HSE06 run on GeSb₂Se₂Te₂ (R3m, No. 160) finished: calculated minimum vertical band gap = 0.488 eV
AM05 run on Zn₄MnSe₅(112̄0) slab (R3m, No. 160), 8.2 Å thick film finished: highest spin magnetic moment among all atomic sites = 4.698 μB